Computed values

r2SCAN on HSE06 geometries gives osmium replacing silicon (OsSi) in 4H-carborundum [P6_3mc] (4H polytype, charge +2, spin 1, on the quasi-cubic site of Si, about C3v symmetry, nucleus: Os with 4 C at 1.94 Å, part of the defect and with the most spin) (remark: transition-metal guests' couplings missed their lab check; the orbital term is left out, and may be large; the isotropic part lacks core polarization; in a test radical the isotropic part was over 25% off the all-electron value) an Os-189 anisotropic HFCC b (A∥ = a + 2b) of 3.97 MHz.